r²SCAN gives tetragonal La8 Sb1 Si5 in I4̄, tetragonal a plasma frequency of 1.34 eV, a rms Fermi velocity of 1.63 ×10⁵ m/s, a resistivity times mean free path of 50.6 ×10⁻¹⁶ Ω m², a lowest plasma frequency of 1.04 eV, a highest plasma frequency of 1.78 eV and a resistivity times mean free path along best axis of 30.6 ×10⁻¹⁶ Ω m².
r²SCAN gives monoclinic Al1 Ge1 in Cm, monoclinic a plasma frequency of 6.02 eV, a rms Fermi velocity of 12.5 ×10⁵ m/s, a resistivity times mean free path of 18.4 ×10⁻¹⁶ Ω m², a lowest plasma frequency of 1.58 eV, a highest plasma frequency of 9.50 eV and a resistivity times mean free path along best axis of 8.37 ×10⁻¹⁶ Ω m².
r²SCAN predicts that Fr3PoF8 in I-42m has a plasma frequency of 0.15 eV, a rms Fermi velocity of 0.96 ×10⁵ m/s, a lowest plasma frequency of 0.15 eV, a highest plasma frequency of 0.17 eV and a spin polarisation of current of -68 %.
r²SCAN gives tetragonal Ag2 Ga1 La3 in P4/mmm, tetragonal a plasma frequency of 3.57 eV, a rms Fermi velocity of 4.07 ×10⁵ m/s, a resistivity times mean free path of 17.4 ×10⁻¹⁶ Ω m², a lowest plasma frequency of 3.22 eV, a highest plasma frequency of 3.74 eV and a resistivity times mean free path along best axis of 17.0 ×10⁻¹⁶ Ω m².
r²SCAN gives monoclinic Ge5 Se6 in C2/m, monoclinic a plasma frequency of 2.89 eV, a rms Fermi velocity of 4.36 ×10⁵ m/s, a resistivity times mean free path of 28.4 ×10⁻¹⁶ Ω m², a lowest plasma frequency of 2.74 eV, a highest plasma frequency of 3.06 eV and a resistivity times mean free path along best axis of 25.5 ×10⁻¹⁶ Ω m².
r²SCAN gives orthorhombic In2 Pd5 in Pnma, orthorhombic a plasma frequency of 3.43 eV, a rms Fermi velocity of 5.34 ×10⁵ m/s, a resistivity times mean free path of 24.1 ×10⁻¹⁶ Ω m², a lowest plasma frequency of 3.24 eV, a highest plasma frequency of 3.56 eV and a resistivity times mean free path along best axis of 22.6 ×10⁻¹⁶ Ω m².
r²SCAN gives HoRuB4 in Pbam a plasma frequency of 2.82 eV, a rms Fermi velocity of 4.88 ×10⁵ m/s, a resistivity times mean free path of 31.9 ×10⁻¹⁶ Ω m², a lowest plasma frequency of 2.65 eV, a highest plasma frequency of 2.94 eV and a resistivity times mean free path along best axis of 28.5 ×10⁻¹⁶ Ω m².
r²SCAN predicts that orthorhombic Ag6 Ca1 Sn6 in Immm, orthorhombic has a plasma frequency of 4.83 eV, a rms Fermi velocity of 7.74 ×10⁵ m/s, a resistivity times mean free path of 17.5 ×10⁻¹⁶ Ω m², a lowest plasma frequency of 4.03 eV, a highest plasma frequency of 5.29 eV and a resistivity times mean free path along best axis of 14.7 ×10⁻¹⁶ Ω m².